Simulation summary

clean Ru(0001) surface versus an a-SiO2 surface with 4.1 OH groups per nm², initial uptake of tricarbonyl(trimethylenemethane)ruthenium after the inhibitor benzenethiol (100 Pa; a full layer wherever it stays), precursor at 10 Pa
functional: transition-state theory on rev-vdW-DF2//r²SCAN+rVV10 (no better than guessing on published processes)
remark: this method missed its lab check on sticking probabilities; first steps on ideal surfaces, not a film's selectivity; one patch of a glass that a learned potential made; the limits are for a further step that takes 1 s or no time; the reference surface relaxed to a lower form; the slab has a lower form; this approach missed its lab check on selectivity; uptake on Ru(0001) is rough
lower limit of log10 of the uptake rate on Ru(0001) over that on SiO2 (250 °C): -4.5
lower limit of log10 of the uptake rate on Ru(0001) over that on SiO2 (350 °C): -3.6
upper limit of log10 of the uptake rate on Ru(0001) over that on SiO2 (250 °C): -2.1
upper limit of log10 of the uptake rate on Ru(0001) over that on SiO2 (350 °C): 0.4